Computed values

Calculations on indium incorporated on the aluminum sublattice (In_Al) (site 2 of 4) in TiWPt2Al4 (space group Pmm2) (1 of 16 replaced) with DFT-PBEsol yield a density of states within about 0.4 eV of the Fermi energy of 0.562 states/eV per atom. With MACE-MPA-0 (machine-learned potential), we obtain for the (100) Ag5Cu3 surface (space group I4mm) (film thickness 9.9 Å) a specific surface energy of 0.90 J/m^2. Calculations on Ir2BiSbSe2 (space group P21) with HSEsol (remark: doubtful: it includes the strain energy of another functional's geometry) yield a formation energy referenced to the P213 phases of IrBiSe and IrSbSe of 6.079 meV/atom. With EAM (force field), we obtain for the (0001) surface of NiCu2 (space group P-3m1) (6.1 Å film) a specific surface energy of 2.06 J/m^2. With DFT-PBEsol, we obtain for a neutral antimony-on-indium antisite defect (Sb_In) (site 1 of 3) in In3Al3P5Sb (space group Cm) (36-atom host supercell, chemical potentials taken from the elemental phases) a formation energy E_f of 1.65 eV. With DFT-PBEsol, we obtain for the (001) Mn6Co5Ni surface (space group Immm) (film thickness 18.0 Å) a density of states within about 0.2 eV of the Fermi energy of 1.024 states/eV per atom, a spin polarization near the Fermi level of 44.53 % and a maximum spin magnetic moment on a single atom of 3.310 μB. With DFT-PBEsol, we obtain for the (101) PdNiCu4 surface (space group P4/mmm) (film thickness 10.2 Å) a computed band gap of 0.00 eV. With DFT-HSE06, we obtain for a neutral lead vacancy defect (Vac_Pb) (site 2 of 2) in InPb2I5 (space group Fmmm) (32-atom host supercell) a computed largest E_g near the Fermi energy of 2.172 eV and a computed ε(lowest unoccupied) − ε(highest occupied) of 0.000 eV.